Simulation summary

| crystal | symmetry | system | functional | result |
|---|---|---|---|---|
| Sn5Ge2Si3 | Imm2, orthorhombic | - | r2SCAN | a-axis length 4.253 angstrom; lattice constant b 4.276 angstrom; cell length c 30.47 angstrom; ρ_calc 4.934 g cm⁻³; average nearest-neighbor distance ⟨dNN⟩ 2.581 angstrom |
| barium dioxide | Cmcm, orthorhombic | uniaxial [010] strain of -1.2% | B3LYP | calculated band gap 4.50 eV |
| Pd3Au | Pmm2, orthorhombic | - | optB88-vdW | average DOS within approximately ±0.2 eV of the Fermi level 1.763 states/eV per atom; relative energy vs. the Pm-3m polymorph 44.11 meV/atom |
| Sc2In3YN6 | C2/m, monoclinic | - | PBEsol | bulk modulus K 185 GPa |